a collision-limit estimate on r²SCAN-D4//PBE0-D3(BJ) run on the gas-phase reaction NBr → N + Br (remark: not checked against measurements) finished: upper-limit estimate of log10(k_∞ / s⁻¹) at T = 200 °C = -11.0, upper-limit estimate of log10(k_∞ / s⁻¹) at T = 300 °C = -6.5, upper-limit estimate of log10(k_∞ / s⁻¹) at T = 400 °C = -3.3
a collision-limit estimate on ωB97M(2)//PBE0-D3(BJ) run on the gas-phase reaction Ti(tBu)(OMe)3 → Ti(OMe)3 + tBu (remark: not checked against measurements) finished: upper-limit estimate of log10(k_∞ / s⁻¹) at T = 200 °C = -1.3, upper-limit estimate of log10(k_∞ / s⁻¹) at T = 300 °C = 2.8, upper-limit estimate of log10(k_∞ / s⁻¹) at T = 400 °C = 5.6
a collision-limit estimate on CCSD(T)//PBE0-D3(BJ) run on gas-phase reaction RuCpCl(CO)2 → RuCp(CO)2 + Cl (remark: not checked against measurements) finished: upper-limit estimate of log10(k_∞ / s⁻¹) at T = 200 °C = -18.5, upper-limit estimate of log10(k_∞ / s⁻¹) at T = 300 °C = -12.3, upper-limit estimate of log10(k_∞ / s⁻¹) at T = 400 °C = -8.0
a collision-limit estimate on PBE0-D3(BJ) run on gas-phase reaction Si(NMe2)3(OiPr) → Si(NMe2)3 + OiPr (remark: not checked against measurements) finished: upper-limit estimate of log10(k_∞ / s⁻¹) at T = 200 °C = -32.4, upper-limit estimate of log10(k_∞ / s⁻¹) at T = 300 °C = -23.0, upper-limit estimate of log10(k_∞ / s⁻¹) at T = 400 °C = -16.5
a collision-limit estimate on CCSD(T)//PBE0-D3(BJ) run on gas-phase reaction [BiCl3]2 → 2 BiCl3 (remark: not checked against measurements) finished: upper-limit estimate of log10(k_∞ / s⁻¹) at T = 200 °C = 12.5
a collision-limit estimate on ωB97M-V//PBE0-D3(BJ) run on gas-phase reaction RhCl(PF3)2 → RhCl(PF3) + PF3 (remark: not checked against measurements; unsure, as CCSD(T) disagrees; spin-orbit coupling is treated only roughly; a ground state's spin is unsure) finished: upper-limit estimate of log10(k_∞ / s⁻¹) at T = 200 °C = -1.0, upper-limit estimate of log10(k_∞ / s⁻¹) at T = 300 °C = 2.6, upper-limit estimate of log10(k_∞ / s⁻¹) at T = 400 °C = 5.0
a collision-limit estimate on CCSD(T)//PBE0-D3(BJ) run on gas-phase reaction Rh(acac)(chd) → Rh(acac) + chd, acac: acetylacetonato, chd: 1,3-cyclohexadiene (remark: not checked against measurements; a ground state's spin is unsure) finished: upper-limit estimate of log10(k_∞ / s⁻¹) at T = 200 °C = -16.9, upper-limit estimate of log10(k_∞ / s⁻¹) at T = 300 °C = -10.4, upper-limit estimate of log10(k_∞ / s⁻¹) at T = 400 °C = -5.9
a collision-limit estimate on CCSD(T)//PBE0-D3(BJ) run on gas-phase reaction SeHEt → SeH + Et (remark: not checked against measurements) finished: upper-limit estimate of log10(k_∞ / s⁻¹) at T = 200 °C = -10.8, upper-limit estimate of log10(k_∞ / s⁻¹) at T = 300 °C = -5.8, upper-limit estimate of log10(k_∞ / s⁻¹) at T = 400 °C = -2.3
a collision-limit estimate on CCSD(T)//PBE0-D3(BJ) run on the gas-phase reaction [Sr(OEt)2]2 → 2 Sr(OEt)2 (remark: not checked against measurements) finished: upper-limit estimate of log10(k_∞ / s⁻¹) at T = 200 °C = -8.7, upper-limit estimate of log10(k_∞ / s⁻¹) at T = 300 °C = -3.6, upper-limit estimate of log10(k_∞ / s⁻¹) at T = 400 °C = 0.0
a collision-limit estimate on r²SCAN-D4//PBE0-D3(BJ) run on gas-phase reaction TiCl3(NHtBu) → TiCl3 + NHtBu (remark: not checked against measurements) finished: upper-limit estimate of log10(k_∞ / s⁻¹) at T = 200 °C = -17.1, upper-limit estimate of log10(k_∞ / s⁻¹) at T = 300 °C = -10.7, upper-limit estimate of log10(k_∞ / s⁻¹) at T = 400 °C = -6.2
a collision-limit estimate on r²SCAN-D4//PBE0-D3(BJ) run on gas-phase reaction Ta(OH)4 → Ta(OH)3 + OH (remark: not checked against measurements) finished: upper-limit estimate of log10(k_∞ / s⁻¹) at T = 200 °C = -32.1, upper-limit estimate of log10(k_∞ / s⁻¹) at T = 300 °C = -23.5, upper-limit estimate of log10(k_∞ / s⁻¹) at T = 400 °C = -17.5
a collision-limit estimate on ωB97M-V//PBE0-D3(BJ) run on gas-phase reaction SO2Cl2 → SOCl2 + O (remark: not checked against measurements) finished: upper-limit estimate of log10(k_∞ / s⁻¹) at T = 200 °C = -24.8, upper-limit estimate of log10(k_∞ / s⁻¹) at T = 300 °C = -17.3, upper-limit estimate of log10(k_∞ / s⁻¹) at T = 400 °C = -12.0
a collision-limit estimate on CCSD(T)//PBE0-D3(BJ) run on the gas-phase reaction LaCp2(nPr) → LaCp2 + nPr (remark: not checked against measurements; a large T1 diagnostic) finished: upper-limit estimate of log10(k_∞ / s⁻¹) at T = 200 °C = -10.7, upper-limit estimate of log10(k_∞ / s⁻¹) at T = 300 °C = -5.5, upper-limit estimate of log10(k_∞ / s⁻¹) at T = 400 °C = -1.8
a collision-limit estimate on ωB97M(2)//PBE0-D3(BJ) run on gas-phase reaction LiEt → Li + Et (remark: not checked against measurements) finished: upper-limit estimate of log10(k_∞ / s⁻¹) at T = 200 °C = -1.8, upper-limit estimate of log10(k_∞ / s⁻¹) at T = 300 °C = 1.4, upper-limit estimate of log10(k_∞ / s⁻¹) at T = 400 °C = 3.6
a collision-limit estimate on CCSD(T)//PBE0-D3(BJ) run on gas-phase reaction SnHI3 → SnI3 + H (remark: not checked against measurements) finished: upper-limit estimate of log10(k_∞ / s⁻¹) at T = 200 °C = -12.8, upper-limit estimate of log10(k_∞ / s⁻¹) at T = 300 °C = -7.6, upper-limit estimate of log10(k_∞ / s⁻¹) at T = 400 °C = -4.0
a collision-limit estimate on PBE0-D3(BJ) run on the gas-phase reaction BH2(NEt2) → BH(NEt2) + H (remark: not checked against measurements) finished: upper-limit estimate of log10(k_∞ / s⁻¹) at T = 200 °C = -29.8, upper-limit estimate of log10(k_∞ / s⁻¹) at T = 300 °C = -21.6, upper-limit estimate of log10(k_∞ / s⁻¹) at T = 400 °C = -15.8
a collision-limit estimate on PBE0-D3(BJ) run on gas-phase reaction Sn(iPr)(NMe2)3 → Sn(iPr)(NMe2)2 + NMe2 (remark: not checked against measurements) finished: upper-limit estimate of log10(k_∞ / s⁻¹) at T = 200 °C = -4.6, upper-limit estimate of log10(k_∞ / s⁻¹) at T = 300 °C = -0.2, upper-limit estimate of log10(k_∞ / s⁻¹) at T = 400 °C = 2.9
a collision-limit estimate on PBE0-D3(BJ) run on the gas-phase reaction GaCl3(SMe2) → GaCl3 + Me2S (remark: not checked against measurements) finished: upper-limit estimate of log10(k_∞ / s⁻¹) at T = 200 °C = 5.3, upper-limit estimate of log10(k_∞ / s⁻¹) at T = 300 °C = 7.5, upper-limit estimate of log10(k_∞ / s⁻¹) at T = 400 °C = 9.0
a collision-limit estimate on r²SCAN-D4//PBE0-D3(BJ) run on gas-phase reaction AsH2(OH) → AsH2 + OH (remark: not checked against measurements) finished: upper-limit estimate of log10(k_∞ / s⁻¹) at T = 200 °C = -16.5, upper-limit estimate of log10(k_∞ / s⁻¹) at T = 300 °C = -10.5, upper-limit estimate of log10(k_∞ / s⁻¹) at T = 400 °C = -6.4
a collision-limit estimate on PBE0-D3(BJ) run on the gas-phase reaction ZnH(OEt) → Zn(OEt) + H (remark: not checked against measurements) finished: upper-limit estimate of log10(k_∞ / s⁻¹) at T = 200 °C = -19.2, upper-limit estimate of log10(k_∞ / s⁻¹) at T = 300 °C = -13.0, upper-limit estimate of log10(k_∞ / s⁻¹) at T = 400 °C = -8.6
a collision-limit estimate on ωB97M-V//PBE0-D3(BJ) run on gas-phase reaction WOBr4 → WBr4 + O (remark: not checked against measurements; unsure, as CCSD(T) disagrees) finished: upper-limit estimate of log10(k_∞ / s⁻¹) at T = 200 °C = -42.0, upper-limit estimate of log10(k_∞ / s⁻¹) at T = 300 °C = -31.7, upper-limit estimate of log10(k_∞ / s⁻¹) at T = 400 °C = -24.5
a collision-limit estimate on PBE0-D3(BJ) run on gas-phase reaction AlMe2Cl(PH3) → AlMe2Cl + PH3 (remark: not checked against measurements) finished: upper-limit estimate of log10(k_∞ / s⁻¹) at T = 200 °C = 11.1, upper-limit estimate of log10(k_∞ / s⁻¹) at T = 300 °C = 12.1, upper-limit estimate of log10(k_∞ / s⁻¹) at T = 400 °C = 12.8
a collision-limit estimate on ωB97M-V//PBE0-D3(BJ) run on gas-phase reaction BHF2 → BHF + F (remark: not checked against measurements) finished: upper-limit estimate of log10(k_∞ / s⁻¹) at T = 200 °C = -62.3, upper-limit estimate of log10(k_∞ / s⁻¹) at T = 300 °C = -48.4, upper-limit estimate of log10(k_∞ / s⁻¹) at T = 400 °C = -38.6
a collision-limit estimate on PBE0-D3(BJ) run on the gas-phase reaction Mo(OtBu)6 → Mo(OtBu)5 + OtBu (remark: not checked against measurements) finished: upper-limit estimate of log10(k_∞ / s⁻¹) at T = 200 °C = 0.6, upper-limit estimate of log10(k_∞ / s⁻¹) at T = 300 °C = 4.2, upper-limit estimate of log10(k_∞ / s⁻¹) at T = 400 °C = 6.7
a collision-limit estimate on PBE0-D3(BJ) run on gas-phase reaction GeH2(NMe2)2 → GeH2(NMe2) + NMe2 (remark: not checked against measurements) finished: upper-limit estimate of log10(k_∞ / s⁻¹) at T = 200 °C = -10.2, upper-limit estimate of log10(k_∞ / s⁻¹) at T = 300 °C = -4.9, upper-limit estimate of log10(k_∞ / s⁻¹) at T = 400 °C = -1.2
a collision-limit estimate on PBE0-D3(BJ) run on the gas-phase reaction B(OH) → B + OH (remark: not checked against measurements) finished: upper-limit estimate of log10(k_∞ / s⁻¹) at T = 200 °C = -55.3, upper-limit estimate of log10(k_∞ / s⁻¹) at T = 300 °C = -42.8, upper-limit estimate of log10(k_∞ / s⁻¹) at T = 400 °C = -34.0
a collision-limit estimate on r²SCAN-D4//PBE0-D3(BJ) run on gas-phase reaction TiF(OMe)3 → Ti(OMe)3 + F (remark: not checked against measurements) finished: upper-limit estimate of log10(k_∞ / s⁻¹) at T = 200 °C = -45.8, upper-limit estimate of log10(k_∞ / s⁻¹) at T = 300 °C = -34.4, upper-limit estimate of log10(k_∞ / s⁻¹) at T = 400 °C = -26.5
a collision-limit estimate on r²SCAN-D4//PBE0-D3(BJ) run on gas-phase reaction SiCl3Br → SiCl2Br + Cl (remark: not checked against measurements) finished: upper-limit estimate of log10(k_∞ / s⁻¹) at T = 200 °C = -30.3, upper-limit estimate of log10(k_∞ / s⁻¹) at T = 300 °C = -21.9, upper-limit estimate of log10(k_∞ / s⁻¹) at T = 400 °C = -16.1
a collision-limit estimate on ωB97M(2)//PBE0-D3(BJ) run on the gas-phase reaction Ge(C5Me5)2 → Ge(C5Me5) + C5Me5 (remark: not checked against measurements) finished: upper-limit estimate of log10(k_∞ / s⁻¹) at T = 200 °C = -7.1, upper-limit estimate of log10(k_∞ / s⁻¹) at T = 300 °C = -2.0, upper-limit estimate of log10(k_∞ / s⁻¹) at T = 400 °C = 1.5
a collision-limit estimate on PBE0-D3(BJ) run on gas-phase reaction Co(EtCp)2 → Co(EtCp) + EtCp (remark: not checked against measurements; a ground state's spin is unsure) finished: upper-limit estimate of log10(k_∞ / s⁻¹) at T = 200 °C = -17.0, upper-limit estimate of log10(k_∞ / s⁻¹) at T = 300 °C = -10.3, upper-limit estimate of log10(k_∞ / s⁻¹) at T = 400 °C = -5.7
a collision-limit estimate on CCSD(T)//PBE0-D3(BJ) run on gas-phase reaction ZrCl3(NH2) → ZrCl2(NH2) + Cl (remark: not checked against measurements) finished: upper-limit estimate of log10(k_∞ / s⁻¹) at T = 200 °C = -36.3, upper-limit estimate of log10(k_∞ / s⁻¹) at T = 300 °C = -27.2, upper-limit estimate of log10(k_∞ / s⁻¹) at T = 400 °C = -20.7
a collision-limit estimate on ωB97M(2)//PBE0-D3(BJ) run on gas-phase reaction Mg(vinyl)2 → Mg(vinyl) + vinyl (remark: not checked against measurements) finished: upper-limit estimate of log10(k_∞ / s⁻¹) at T = 200 °C = -14.8, upper-limit estimate of log10(k_∞ / s⁻¹) at T = 300 °C = -9.0, upper-limit estimate of log10(k_∞ / s⁻¹) at T = 400 °C = -4.9